PBE+D3(BJ) run on 4H-Ag (P63/mmc), (0001) surface, 4.7 Å film finished: average DOS within approximately ±0.2 eV of the Fermi level = 0.300 states/eV per atom
WC run on rutile MoO2 (P4_2/mnm), (001) facet, 6.7 Å film finished: average DOS within approximately ±0.2 eV of the Fermi level = 0.238 states/eV per atom
PBE run on YCd2 (P6/mmm), (11-20) surface, 12.4 Å film finished: average DOS within approximately ±0.2 eV of the Fermi level = 0.987 states/eV per atom
PBE run on TaNbW2Si8 (Cmm2), (010) facet, 12.0 Å film finished: average DOS within approximately ±0.2 eV of the Fermi level = 0.453 states/eV per atom
LDA run on TiVSi4 (Amm2), (010) facet, 6.9 Å film finished: average DOS within approximately ±0.2 eV of the Fermi level = 0.520 states/eV per atom
RPBE run on TaNbCN (R3m), (11-20) facet, 9.4 Å film finished: average DOS within approximately ±0.2 eV of the Fermi level = 0.450 states/eV per atom
PBEsol run on hexagonal antiperovskite NaBa3N, (11-20) facet, 8.3 Å film finished: average DOS within approximately ±0.2 eV of the Fermi level = 1.023 states/eV per atom
PBE run on ReCoP (Pnma), (001) facet, 10.1 Å film finished: average DOS within approximately ±0.2 eV of the Fermi level = 0.900 states/eV per atom